Crystal & Space group & Functional & Result \\
\hline
CaMgNiH4 & P213 & DFT (r2SCAN) & C11 92.6 GPa; C12 29.9 GPa; C44 33.4 GPa \\
CaMnOSe & Cmc21 & r²SCAN and HSE06 & C11 111 GPa; C12 54.1 GPa; C13 32.9 GPa; C22 94.2 GPa; C23 40.5 GPa; C33 128 GPa \\
liberite (lithium beryllium silicate) & - & DFT (r2SCAN) & C46 -1.6 GPa \\
ordered CdSnAs0.5P1.5 & C2 & r²SCAN+rVV10 and r²SCAN & C11 104 GPa; C12 52.7 GPa; C13 38.2 GPa; C22 89.3 GPa; C23 52.2 GPa; C33 106 GPa \\
CuGaGeS4 & I-4 & DFT (r2SCAN) & C11 78.9 GPa; C12 35.7 GPa; C13 39.7 GPa; C33 85.0 GPa; C44 44.3 GPa; C66 47.6 GPa \\
Ga5P3SSe2 & Pmm2 & DFT (r2SCAN) & C44 38.7 GPa; C55 50.5 GPa; C66 18.6 GPa \\
Mn2VO9 & P21 & r²SCAN+U+rVV10 and HSE06 & C44 11.1 GPa; C55 33.5 GPa; C66 14.7 GPa; C15 10.2 GPa; C25 -0.8 GPa; C35 -3.9 GPa \\
elemental sulfur & P3221 & r²SCAN+rVV10 and r²SCAN & C11 20.1 GPa; C12 6.5 GPa; C13 6.1 GPa; C33 141 GPa; C44 7.5 GPa; C14 -3.5 GPa \\
phosphorus nitride imide & P212121 & DFT (r2SCAN) & C44 78.1 GPa; C55 83.2 GPa; C66 55.5 GPa \\
Mg2O6ScTa & R3 & DFT (r2SCAN) & C11 314 GPa; C12 127 GPa; C13 102 GPa; C33 282 GPa; C44 94.6 GPa; C14 8.0 GPa \\
Ag2S4SnSr & I222 & DFT (r2SCAN) & C44 14.4 GPa; C55 16.5 GPa; C66 15.2 GPa \\
CaF8LiU & I-4 & r²SCAN+U and HSE06 & C16 -10.4 GPa \\
AuCuO4Y2 & P-6m2 & DFT (r2SCAN) & C11 186 GPa; C12 68.2 GPa; C13 95.7 GPa; C33 288 GPa; C44 9.8 GPa \\
lithium bitartrate & P21 & r²SCAN+rVV10 and r²SCAN & C11 38.7 GPa; C12 19.6 GPa; C13 23.4 GPa; C22 33.5 GPa; C23 14.7 GPa; C33 76.7 GPa \\
SnH5C2PO3 & Cc & r²SCAN+rVV10 and r²SCAN & C44 11.6 GPa; C55 23.9 GPa; C66 5.5 GPa; C15 5.3 GPa; C25 5.1 GPa; C35 7.3 GPa \\
MgSb2Sr2 & Cmc21 & r²SCAN+rVV10 and r²SCAN & C11 82.1 GPa; C12 26.5 GPa; C13 25.2 GPa; C22 61.4 GPa; C23 23.8 GPa; C33 37.9 GPa \\
BaH6IrNa & F-43m & DFT (r2SCAN) & C11 64.1 GPa; C12 22.6 GPa; C44 12.7 GPa \\
AsP5 & Cm & r²SCAN+rVV10 and r²SCAN & C11 42.1 GPa; C12 8.2 GPa; C13 3.1 GPa; C22 182 GPa; C23 34.1 GPa; C33 54.9 GPa \\
2H-gallium monophosphide & - & DFT (r2SCAN) & C11 171 GPa; C12 53.9 GPa; C13 34.6 GPa; C33 200 GPa; C44 46.8 GPa \\
TiRhSn & Cm & DFT (r2SCAN) & C46 -1.1 GPa \\
AgAlSSe & Cc & DFT (r2SCAN) & C46 -1.8 GPa \\
AlSbO4 & I41md & DFT (r2SCAN) & C11 463 GPa; C12 18.4 GPa; C13 144 GPa; C33 492 GPa; C44 139 GPa; C66 63.0 GPa \\
barium tetraborate & Pmn21 & DFT (r2SCAN) & C44 114 GPa; C55 142 GPa; C66 146 GPa \\
ScTaNbO6 & P42nm & r²SCAN and HSE06 & C11 288 GPa; C12 199 GPa; C13 168 GPa; C33 368 GPa; C44 92.9 GPa; C66 210 GPa \\